Computed values

| Compound | Symmetry | Functional | Remark | ω$_{max}$(Γ) [cm^-1] |
|---|---|---|---|---|
| α-HC(NH$_{2}$)$_{2}$SnI$_{3}$ | No. 38 | DFT (r2SCAN) | has imaginary modes; without LO-TO splitting | 3630 |
| Ni3FeSe4 | P-43m | r2SCAN+U | without LO-TO splitting | 284 |
| ZrGe$_{2}$O$_{6}$ | No. 15 | DFT (r2SCAN) | without LO-TO splitting | 975 |
| KAu(IO$_{3}$)$_{4}$ | No. 1 | DFT (r2SCAN) | without LO-TO splitting | 824 |